DFT results

When tetragonal Zn₂CaSr [No. 123] is calculated with r2SCAN meta-GGA, the quadrupole coupling size (Ca) is 0.274 MHz, the highest NQR line (Ca) is 0.059 MHz, the field gradient Vzz (Zn) is 1.47 ×10²¹ V/m², the field gradient's asymmetry (Zn) is 0.86, the quadrupole coupling size (Zn) is 4.33 MHz and the highest NQR line (Zn) is 1.17 MHz.

When monoclinic URb₂I₂Br₄ [No. 12] is calculated with r2SCAN+U, the quadrupole coupling size (I) is 173 MHz, the highest NQR line (I) is 51.4 MHz, the field gradient Vzz (Br) is 6.51 ×10²¹ V/m², the field gradient's asymmetry (Br) is 0.08, the quadrupole coupling size (Br) is 48.6 MHz and the highest NQR line (Br) is 24.3 MHz.

When hexagonal Bi₂CoTm₆ [No. 189] is calculated with r2SCAN+rVV10, the quadrupole coupling size (Bi) is 64.4 MHz and the highest NQR line (Bi) is 10.7 MHz.

When TiAu4Zn [C2/m] is calculated with r2SCAN meta-GGA, the quadrupole coupling size (Zn) is 5.98 MHz and the highest NQR line (Zn) is 1.78 MHz.

We ran r2SCAN meta-GGA on hexagonal Al₃Ti₅Hf [No. 193] and found that its quadrupole coupling size (Al) is 3.48 MHz and its highest NQR line (Al) is 0.977 MHz.

We ran r2SCAN+rVV10 on orthorhombic Au₂CaGeSe₄ [No. 23] and found that its quadrupole coupling size (Ge) is 2.48 MHz, its highest NQR line (Ge) is 0.397 MHz, its field gradient Vzz (Se) is -28.7 ×10²¹ V/m² and its field gradient's asymmetry (Se) is 0.91.

We ran r2SCAN meta-GGA on Nb3B2As [P63/mmc] and found that its quadrupole coupling size (As) is 36.1 MHz and its highest NQR line (As) is 18.1 MHz.

When orthorhombic Mo₂Ti [No. 69] is calculated with r2SCAN meta-GGA, the quadrupole coupling size (Mo) is 1.01 MHz and the highest NQR line (Mo) is 0.304 MHz.

We ran r2SCAN meta-GGA on VPd2Au2 [I4/mmm] and found that its quadrupole coupling size (Pd) is 26.1 MHz and its highest NQR line (Pd) is 7.21 MHz.

When orthorhombic GaPt₂Sr₂ [No. 71] is calculated with r2SCAN meta-GGA, the quadrupole coupling size (Ga) is 35.7 MHz and the highest NQR line (Ga) is 18.3 MHz.

When CaBi2O6 [P-31m] is calculated with r2SCAN meta-GGA, the quadrupole coupling size (Bi) is 143 MHz, the highest NQR line (Bi) is 23.9 MHz, the field gradient Vzz (O) is -11.1 ×10²¹ V/m², the field gradient's asymmetry (O) is 0.64, the quadrupole coupling size (O) is 6.90 MHz and the highest NQR line (O) is 1.94 MHz.

When tetragonal Ni₂TiZr₂ [No. 127] is calculated with r2SCAN meta-GGA, the quadrupole coupling size (Ti) is 9.30 MHz, the highest NQR line (Ti) is 1.99 MHz, the field gradient Vzz (Ni) is 6.01 ×10²¹ V/m², the field gradient's asymmetry (Ni) is 0.04, the quadrupole coupling size (Ni) is 23.5 MHz and the highest NQR line (Ni) is 11.8 MHz.

When SrPtZn2 [R-3m] is calculated with r2SCAN meta-GGA, the quadrupole coupling size (Zn) is 29.6 MHz and the highest NQR line (Zn) is 8.87 MHz.

When hexagonal InAgSc [No. 189] is calculated with r2SCAN meta-GGA, the quadrupole coupling size (In) is 143 MHz and the highest NQR line (In) is 21.9 MHz.

We ran r2SCAN meta-GGA on cubic SnPd₆Ca₁₂ [No. 204] and found that its quadrupole coupling size (Pd) is 88.9 MHz, its highest NQR line (Pd) is 25.3 MHz and its field gradient Vzz (Sn) is 0.00 ×10²¹ V/m².

We ran r2SCAN meta-GGA on tetragonal RuLa₄ [No. 141] and found that its quadrupole coupling size (Ru) is 237 MHz and its highest NQR line (Ru) is 71.0 MHz.

When tetragonal Ga₄Ir₃RuLa₂ [No. 115] is calculated with r2SCAN meta-GGA, the quadrupole coupling size (Ru) is 155 MHz and the highest NQR line (Ru) is 46.4 MHz.

We ran r2SCAN meta-GGA on hexagonal GaNbTi [No. 194] and found that its quadrupole coupling size (Nb) is 24.9 MHz, its highest NQR line (Nb) is 4.14 MHz, its field gradient Vzz (Ga) is 2.34 ×10²¹ V/m², its field gradient's asymmetry (Ga) is 0.00, its quadrupole coupling size (Ga) is 9.68 MHz and its highest NQR line (Ga) is 4.84 MHz.

When Gd3Sc5O12 [Ia-3d] is calculated with r2SCAN meta-GGA, the quadrupole coupling size (O) is 1.07 MHz and the highest NQR line (O) is 0.301 MHz.

When trigonal Ga₂Pd₂MgSc [No. 164] is calculated with r2SCAN meta-GGA, the quadrupole coupling size (Mg) is 2.07 MHz, the highest NQR line (Mg) is 0.620 MHz, the field gradient Vzz (Pd) is 9.07 ×10²¹ V/m², the field gradient's asymmetry (Pd) is 0.00, the quadrupole coupling size (Pd) is 145 MHz and the highest NQR line (Pd) is 43.4 MHz.

We ran r2SCAN meta-GGA on rhombohedral VCr₃AlS₈ [No. 160] and found that its quadrupole coupling size (Cr) is 6.36 MHz, its highest NQR line (Cr) is 3.66 MHz, its field gradient Vzz (V) is 5.41 ×10²¹ V/m², its field gradient's asymmetry (V) is 0.49, its quadrupole coupling size (V) is 6.80 MHz and its highest NQR line (V) is 1.42 MHz.

We ran r2SCAN meta-GGA on rhombohedral SnRh₄Hf₂Mg [No. 166] and found that its quadrupole coupling size (Hf) is 107 MHz, its highest NQR line (Hf) is 22.9 MHz, its field gradient Vzz (Sn) is 0.14 ×10²¹ V/m² and its field gradient's asymmetry (Sn) is 0.00.

When monoclinic Pd₂Mg₃Ba₂ [No. 12] is calculated with r2SCAN meta-GGA, the quadrupole coupling size (Pd) is 118 MHz and the highest NQR line (Pd) is 31.8 MHz.

When trigonal GaTi₁₀Sb₆ [No. 162] is calculated with r2SCAN meta-GGA, the quadrupole coupling size (Sb) is 123 MHz and the highest NQR line (Sb) is 33.8 MHz.